Computed values

Within GGA-PBEsol, intermetallic HfPb (Pm-3m) is found to have a cell volume per atom of 22.6 Å³/atom.